Simulation summary

Crystal	Symmetry	Case	Method	Result
ordered Mg0.75Cd0.25Se	P-43m	P_Se, 1 in 16	PBEsol	substitution energy E_sub 2.9 eV
NbMoAs3	Cm	-	PBEsol	enthalpy of formation -0.4 eV/atom